PBE run on Ni (Fm-3m), spins ferromagnetic finished: net spin moment = 0.66 μ_B/atom; vs expt.: Ni (fcc, Fm-3m): saturation moment per atom = 0.61 μB
LDA (VWN) run on WTa4C5 (#87), +4.5% uniaxial strain along [001] finished: DOS within ~0.2 eV of EF = 0.374 states/eV per atom
PBEsol run on AlNiY (#189) finished: ΔEf = -0.61 eV per atom
LDA run on AlGa2N2Sb (#156) finished: ΔEf = -0.59 eV per atom
PBEsol run on BiSbSeTe2, 2D form, -3% biaxial strain in its plane finished: hole conductivity effective mass (directional harmonic mean) = 0.244 m_e, elastic strain energy = 15.64 meV per atom, average in-plane stress (tensile positive) = -2.748 N/m
SevenNet-l3i5 (machine-learned potential) run on Co2Ni3Si10 (Immm), -3% uniaxial strain along [100] finished: elastic strain energy = 3.220 meV per atom, stress along the uniaxial loading direction (positive for tension) = -2.480 GPa
rigid-ion Morse (force field) run on ZrGe2SiO8 (#35) finished: Voigt–Reuss–Hill shear modulus = 141.8 GPa, isotropic Young's modulus in the Voigt–Reuss–Hill (VRH) scheme = 364.5 GPa
rev-vdW-DF2 run on PBr3 (P63), +1% biaxial strain in the (0001) plane finished: elastic strain energy = 0.059 meV per atom, mean in-plane stress (negative in compression) = 0.110 GPa
PBEsol run on Al2CuRuNi2 (#115), at 10 GPa finished: computed electronic band gap = 0.00 eV
RPBE run on HCrO2 (#6), +2.4% uniaxial strain along [001], other dimensions held finished: maximum atom-resolved spin moment = 2.737 μ_B
PBEsol run on Ti2WHfO8 (#65), -1% uniaxial strain along [100] finished: DOS within ~0.4 eV of EF = 0.493 states/eV per atom, spin polarization around the Fermi energy = 20.71 %, maximum atom-resolved spin moment = 0.291 μ_B
PBEsol run on SnCd2Se2Te (#44) finished: ΔEf = -0.39 eV per atom